monoclinic Zr2Ti2Si3GeTe4 (space group C2, no. 5) by rev-vdW-DF2 (remark: doubtful: it includes the strain energy of another functional's geometry) -> total energy with respect to the Fmm2-ordered phase -2.275 meV atom⁻¹
monoclinic Ag2ZnSiS2Te2 (space group Pm, no. 6) by SG4 (remark: doubtful: it includes the strain energy of another functional's geometry) -> total energy with respect to the Fmm2-ordered phase 2.320 meV atom⁻¹